- ordered Sn0.25Ge0.75Te (space group C2/m, monoclinic): MACE-MPA-0 (machine-learned potential) lowest q = 0 optical phonon frequency ν_opt (minus sign if imaginary) -52.27 cm-1
- Ga5AlN6 (space group P3m1, trigonal), -1.2% biaxial strain in the (10-10) plane: r2SCAN lowest q = 0 optical phonon frequency ν_opt (minus sign if imaginary) 80.34 cm-1, mean electronic dielectric constant ε∞ 5.128, n∞ (orientational average) 2.264
- tetragonal BaTiO3: PBE lowest q = 0 optical phonon frequency ν_opt (minus sign if imaginary) -129.8 cm-1
- Ca2AsCl (space group P3m1, trigonal), +3% biaxial strain in the (0001) plane: PBEsol lowest q = 0 optical phonon frequency ν_opt (minus sign if imaginary) 86.56 cm-1, mean electronic dielectric constant ε∞ 5.093
- ordered Sn0.5Ge0.5Se0.5Te0.5 (space group P4/mmm, tetragonal): PBEsol lowest q = 0 optical phonon frequency ν_opt (minus sign if imaginary) -115.0 cm-1
- LaScTa2S8 (space group Cm): MACE-MPA-0 (machine-learned potential) lowest q = 0 optical phonon frequency ν_opt (minus sign if imaginary) -41.55 cm-1
- HfNbW2Si4 (space group Pmm2): PET-OMat-S (machine-learned potential) lowest q = 0 optical phonon frequency ν_opt (minus sign if imaginary) 44.47 cm-1
- K4CuP2 (space group R-3m, rhombohedral): PET-OMat-S (machine-learned potential) lowest q = 0 optical phonon frequency ν_opt (minus sign if imaginary) 57.91 cm-1